Calculated properties

| crystal | symmetry | case | functional | theoretical maximum gap around the Fermi energy [eV] | theoretical HOMO-LUMO energy gap ΔEHL [eV] |
|---|---|---|---|---|---|
| ZrSiC2 | R3m | - | DFT (LDA) | 1.076 | 1.076 |
| GaB2As3 | #8 | - | HSE06@PBE | 1.248 | 1.248 |
| ordered MgS0.25Te0.75 | #156 | - | HSE06@PBE | 2.588 | 2.588 |
| ordered Hf0.5Zr0.5SiO4 | #82 | neutral Zr vacancy, supercell of 60 atoms | DFT-PBE | 3.688 | 0.203 |